First-principles data

BEEF-vdW on rev-vdW-DF2 geometries run on bare monoclinic WO3(001), ordered monolayer of the carboxylic acid C7H5F9O2 (R-COOH → RCOO* + H*, R = 1H,1H,2H,2H-perfluorohexyl, H* on a surface anion) (remark: not checked against measurements; a small difference, which magnifies errors; at one density or more, protons moved, so the layer isn't quite the equation's product) finished: differential reaction energy per molecule from 1.84 to 3.69 molecules/nm² (negative = favorable) = -1.5 eV
r²SCAN run on Al (Fm-3m), interstitial S, under 1 bar of S2, if no compound forms (remark: not checked against measurements) finished: log10 of the sulfur solubility (atoms per host atom) at 100 °C = -25.4, log10 of the sulfur solubility (atoms per host atom) at 400 °C = -16.2, log10 of the sulfur solubility (atoms per host atom) at 800 °C = -11.8
r²SCAN+rVV10 run on a-HfSiO₄, reaction Si-O + H2S → Si-SH + H-O of one molecule with one Si-O bond, at one 1.61 Å bond picked for a low transition state and for a low product, with the attacked Si bonded to 4 O, and the leaving O to 1 Si and 1 Hf at an angle of 137° to the bond, at the transition state (remark: a learned potential made the glass; other bonds change too; the highest of 2 saddles; the attacked bond doesn't fully break; a higher saddle may lie on the way) finished: ν_imag (rest of the glass frozen) = 675 cm⁻¹, distance between the attacked Si and the leaving O = 1.68 angstrom, distance of the molecule's sulfur atom from the attacked silicon atom = 3.07 angstrom, d(S_molecule–H_transferred) = 1.68 angstrom, distance between the leaving O and the transferred H = 1.21 angstrom
r²SCAN+rVV10 run on polar o-HfO₂ with 6.25% of the cations replaced by Er and 1.56% of the O sites left vacant as compensation, (001) layer under equibiaxial strain of 0%, one Hf₃₀Er₂O₆₃ special quasi-random cell, domain-wall-free polarization reversal through the tetragonal phase (remark: this method missed its lab check; the tetragonal structure is no minimum here, so the path may pass by others; real films switch at far lower fields) finished: intrinsic coercive field from the maximum slope of the switching path, forward = 14.9 MV/cm, intrinsic coercive field from the maximum slope of the switching path, backward = 13.4 MV/cm
r²SCAN run on Y interstitial in a-Ta₂O₅, charge state q = +3, arithmetic mean over cells (remark: a learned potential made the glass) finished: Bader charge of Y at the start of migration = 2.31 e, net spin moment at the start of migration = 0.0 μB, distance from Y to its nearest atom at the start of migration = 2.20 angstrom, host strain energy at the start of the migration path = 3.23 eV
PBEsol ΔSCF on r²SCAN geometries run on monoclinic ZrO₂ (P2₁/c), Ca_Zr-Fᵢ complex, charge -3, atom: O with 3 Zr at 1.99 to 2.86 Å, 1 Ca at 2.35 Å, 1 F at 2.39 Å and 1 O at 2.43 Å, 2.3 Å from the defect (remark: such values missed their lab check) finished: O 1s binding energy shift with respect to the corresponding site in the pristine bulk = -1.20 eV, O 1s core-level binding energy shift relative to the average over O sites in the perfect crystal = -1.42 eV
HISS run on cubic ZnS, Ge_Zn defect, overall spin moment 1 μB when the defect charge is +1, 0 μB when it is 0 finished: configuration-coordinate difference ΔQ between the q = +1 and q = 0 equilibrium geometries = 2.31 amu^½ Å, ΔR_max between charge states +1 and 0 = 0.17 angstrom
rev-vdW-DF2 run on β-Si₃N₄(0001) (NH₂: 6.0 nm⁻², NH: 6.0 nm⁻²), band of the less bonded N-H stretch of hydrogen-bonded NH2 bonded to Mo and Si (one mode per cell) at the reacting site after the step Mo(CO)6 → Mo(CO)5* + CO, computational cell 1.5 nm² in area (remark: not checked against measurements; the product may have lower forms) finished: absolute IR intensity A per cell (E-field perpendicular to the surface) = 0.1 km/mol
PBEsol ΔSCF on r²SCAN+rVV10 geometries run on clean, distorted cubic TaN(100) surface, N atom (bonded to O, and to Ta of the surface) of intact adsorbed NO, coverage 0.65 × 10¹⁴ cm⁻² (remark: its lab check passed, but had no case like this; the thin slab distorts; the surface is metastable, as it has a lower form; the slab is probably too thin, so it may be 0.4 eV off; a bond of the surface opens) finished: N 1s core-level binding energy relative to E_F (calibrated against one experimental peak) = 397.78 eV, N 1s BE shift from the substrate signal = -0.86 eV
DD-RSH-CAM run on Si₂CN₄ (Aea2), Rh_C defect (remark: less sure for a partly filled d or f shell) finished: charge-state transition level (0/1+) referenced to the VBM = 2.63 eV, donor ionization energy (0/1+) = 4.83 eV, acceptor ionization energy (1-/0) = 4.22 eV, charge-state transition level (1-/0) under the CBM = 3.23 eV, charge-state transition level (2-/1-) referenced to the VBM = 4.94 eV, charge-state transition level (2-/1-) under the CBM = 2.51 eV
r²SCAN run on cubic GaAs, Cu_Ga-Si_Ga complex, charge -1, Cs symmetry, local vibrational mode: the 3rd highest of 3 finished: ν_harm = 361 cm⁻¹, harmonic wavenumber for a supercell of 64 lattice sites with single-k-point sampling = 362 cm⁻¹, harmonic wavenumber for ²⁸Si → ³⁰Si isotopic substitution at the Si atom of the defect = 351 cm⁻¹
PBEsol run on α-cristobalite SiO2(101) with 4.9 single silanols per nm², band of the umbrella of CH3 bonded to O (3 modes per cell) at the reacting site after the step O-H* + Si(nPr)(OMe)3 → O-Si(OMe)3* + C3H8, 1.6 nm² cell (remark: not checked against measurements; the product may have lower forms) finished: absolute IR intensity A per cell (E-field perpendicular to the surface) = 6.7 km/mol
RPBE//r²SCAN+rVV10 run on ZnF₂(101) facet, reaction Zn* + 2 F* + Al(CH3)3(g) → Zn vacancy + ZnF(CH3)(g) + AlF(CH3)2(g) at a top Zn atom (originally bonded to 5 F), periodic surface cell, 1.32 nm² in area (remark: r2SCAN+rVV10 missed its lab check on which materials etch) finished: overall reaction energy per atom removed = 0.57 eV
HSE06 run on cubic BAs (F-43m), Ta hopping between interstitial positions, path: the lowest for long-range travel, charge +1 (remark: not checked against measurements) finished: E_mig = 3.14 eV, pressure derivative of the migration barrier, dE_m/dP = 3.6 Å³, biaxial strain sensitivity of the activation energy for migration, (001) plane, tension positive, signed minimum over orientations = -173 meV/%, rate of change of the diffusion barrier with equibiaxial tensile strain in the (001) plane, highest value over orientations = 133 meV/%, min. dE_m/dε over orientations (uniaxial stress ∥ [110], tensile ε > 0) = -145 meV/%, max. dE_m/dε over orientations (uniaxial stress ∥ [110], tensile ε > 0) = 97 meV/%
HSE06 on r²SCAN geometries run on a-InZnO (In:Zn = 2:1), O atom (bonded to 3 In and 1 Zn; 3.21 Å from the defect) at interstitial H (charge -1; as H on metal; nearest metals Zn at 1.6 Å, Zn at 2.2 Å, Zn at 2.7 Å, In at 2.8 Å and Zn at 3.0 Å) (remark: such values missed their lab check; a learned potential made the glass; usually not the lowest form at this charge; includes a lasting rearrangement of the glass) finished: oxygen-17 quadrupolar coupling C_Q = -1.56 MHz
harmonic transition-state theory on RPBE//rev-vdW-DF2 run on H transfer from adsorbed H₂O to the surface, leaving adsorbed OH, on Ir(111) already bearing 1.9 MeCp ligands per square nanometer, slab area 1.61 × 10⁻¹⁴ cm² per cell finished: 200 °C forward rate constant, log10(k/s⁻¹) = 2.1, 300 °C forward rate constant, log10(k/s⁻¹) = 3.6, 400 °C forward rate constant, log10(k/s⁻¹) = 4.7, log₁₀(k_−1/s⁻¹), reverse step, per site with θ = 1 for each reacting adsorbate, T = 300 °C = 8.5